Calculated properties

Formula & Space group & System & Theory & Result \\
\hline
Cu$_{6}$InSn & P4/nmm & 2/2 SL & PBEsol+SOC & electronic DOS in a window of about ±0.4 eV centered on the Fermi energy 0.261 states/eV per atom \\
Sr$_{2}$Ag$_{2}$AsBi & P3m1 & - & DFT-LDA & electronic DOS in a window of about ±0.4 eV centered on the Fermi energy 0.124 states/eV per atom \\
NdPt2Si2 & I4/mmm & - & PBEsol+SOC & electronic DOS in a window of about ±0.4 eV centered on the Fermi energy 1.675 states/eV per atom; largest single-site spin moment (m$_{max}$) 2.959 μ_B; maximum absolute site-resolved orbital moment m$_{orb}$ 2.190 μ_B \\
HfTiO & P2/m & 1/1 SL & hybrid DFT (HSE06) & electronic DOS in a window of about ±0.4 eV centered on the Fermi energy 0.235 states/eV per atom \\
TaWN & P4/nmm & - & MS2 & electronic DOS in a window of about ±0.4 eV centered on the Fermi energy 0.263 states/eV per atom \\
Zr8TeSe2S & Cm & 1 + 1 superlattice & hybrid DFT (HSE06) & electronic DOS in a window of about ±0.4 eV centered on the Fermi energy 0.398 states/eV per atom \\
Cu$_{3}$Ir & P6$_{3}$/mmc & - & DFT (PBEsol) & electronic DOS in a window of about ±0.4 eV centered on the Fermi energy 0.904 states/eV per atom \\
BaNi$_{3}$ & R$\bar{3}$m & - & MS-PBEl & electronic DOS in a window of about ±0.4 eV centered on the Fermi energy 1.016 states/eV per atom \\